| Formula | Space group | Case | experiment | Functional | Result |
|---|---|---|---|---|---|
| Re₂RuZn₂P₃ | No. 11 | - | - | r2SCAN+rVV10 | net magnetic moment μ 0.00 μB/atom |
| W2GeSi3 | Pmma | (111) surface | - | r2SCAN | work function Φ 5.09 eV |
| Cr₂Mn₃H₅ | No. 12 | double counting: fixed, bands: r2scan, kelvin: 600 | - | r2SCAN+DMFT at 600 K with a fixed double counting | magnetic-ion PDOS normalized to the total DOS at the poorer DMFT gap edge (0 when the gap is absent or determined by a wide band) 0.00 % |
| MoMn₃C | No. 221 | - | - | r2SCAN | shear modulus of elasticity 138 GPa; modulus of elasticity in tension 338 GPa |
| Y₂In₃N₅ | No. 166 | - | - | r2SCAN | ΔEf -0.74 eV per atom |
| AuNbSe₄ | No. 12 | - | - | r2SCAN+rVV10 | ΔEf -0.55 eV per atom |
| stannous selenide (SnSe) | No. 198 | - | SnSe (Pnma): formation enthalpy = -88.7 kJ/mol (298.15 K) | vdW-DF3-opt2 | ΔEf -0.38 eV per atom |
| Zn3O2 | C2221 | - | - | r2SCAN | theoretical density 6.01 g/cm^3; energy above the convex hull of competing phases 42 meV per atom; cohesion energy 3.29 eV per atom; electronic DOS g(EF) 0.08 per eV per atom |